Task: estimate the ωB97M-V/SMD//B3LYP-D4 result for the second intermediate in the aqueous cleavage of the Si-Si bond of Si(SiH3)2F-SiH3 (a cluster model of silicon) by OH⁻ (3 further explicit waters, etchant at 1 mol/L, associative path; at this point: with the bond broken and a new group on the center).
Answer: IAO charge on the central Si atom 1.10 e, IAO partial charge of the leaving silicon atom -0.23 e and Wiberg bond index of the newly formed Si–O bond 0.81

Q: What does ωB97M-V/SMD//B3LYP-D4 give for the third transition state in the aqueous cleavage of the Si-Sn bond of Si(OH)3-SnH3 (a cluster model of SiGeSn) by water (3 further explicit waters, in pure water, associative path; at this point: Si-O forms)?
A: The IAO charge on the central Si atom is 1.92 e, the IAO partial charge of the leaving tin atom is -0.20 e and the Wiberg bond index of the forming Si–O bond is 0.25.

Task: estimate the ωB97M-V/SMD//B3LYP-D4 result for the fourth transition state in the aqueous cleavage of the Si-Si bond of Si(OH)3-SiH3 (a cluster model of silicon) by water (2 further explicit waters, in pure water, associative path; at this point: H transfer).
Answer: IAO charge on the central Si atom 1.95 e and IAO partial charge of the leaving silicon atom -0.07 e

Task: estimate the ωB97M-V/SMD//B3LYP-D4 result for the second transition state in the aqueous cleavage of the Si-Si bond of SiH2(OH)-SiH2SiH3 (a cluster model of silicon) by water (3 further explicit waters, in pure water, direct path with no adduct; at this point: 2 H transfers).
Answer: IAO charge on the central Si atom 1.38 e and IAO partial charge of the leaving silicon atom -0.16 e

Task: estimate the ωB97M-V/SMD//B3LYP-D4 result for the second intermediate in the aqueous cleavage of the Si-Si bond of Si(SiH3)(SnH3)(OH)-SiH3 (a cluster model of SiGeSn) by OH⁻ (3 further explicit waters, etchant at 1 mol/L, associative path; at this point: with the bond broken and a new group on the center).
Answer: IAO charge on the central Si atom 1.00 e and IAO partial charge of the leaving silicon atom -0.24 e